We ran r2SCAN on the Hf-Pd-Ni-Al compound HfPdNiAl (space group #187) and found that its electronic density of states near the Fermi level (within about 0.2 eV) is 0.558 states/eV per atom.
When the Co-Ni-Zn compound CoNi2Zn (space group #139) is calculated with r2SCAN, the electronic density of states near the Fermi level (within about 0.2 eV) is 0.847 states/eV per atom, the average Fermi velocity is 2.831 10⁵ m/s, the spin polarisation of the electronic states near the Fermi level is -68.38 % and the largest on-site spin moment is 1.985 Bohr magnetons.